DFT (PBEsol) gives K2HoF5 (space group Pnma) a f → unoccupied band transition energy within Hubbard-I of 8.1 eV. DFT (PBEsol) predicts that Sm3ThAs4 (space group Cmmm) has a f → unoccupied band transition energy within Hubbard-I of 5.9 eV.